1. CaLi<sub>2</sub>SiO<sub>4</sub> (space group I-42m): DFT (PBEsol) theoretical density 2.98 g/cc